DFT results

Within HSE, O_i–Te_Si in c-Si (charge +1, spin 1/2, about Cs symmetry, nucleus: Si with 4 Si at 2.35 to 2.36 Å, 5.75 Å from the atom with the most spin, mean of 2 alike, the lower in isotropic coupling's size of 2 such) (remark: probably depends on the cell's size; the isotropic part lacks core polarization) is found to have a ²⁹Si A-tensor principal component of least magnitude of -18.4 MHz, an intermediate-magnitude principal value of the ²⁹Si hyperfine tensor of -18.7 MHz and a largest-magnitude principal component of A(²⁹Si) of -20.2 MHz.
Within HSE, S_C in 4H-SiC (4H polytype, charge +1, spin 1/2, on the hexagonal site of C, about Cs symmetry, nucleus: Si with 4 C at 1.88 to 1.89 Å, 2.71 Å from the atom with the most spin, mean of 2 alike) (remark: rough, as it's sensitive to the k-mesh; the isotropic part lacks core polarization) is found to have a ²⁹Si A-tensor principal component of least magnitude of -17.5 MHz, an intermediate-magnitude principal value of the ²⁹Si hyperfine tensor of -17.7 MHz and a largest-magnitude principal component of A(²⁹Si) of -22.2 MHz.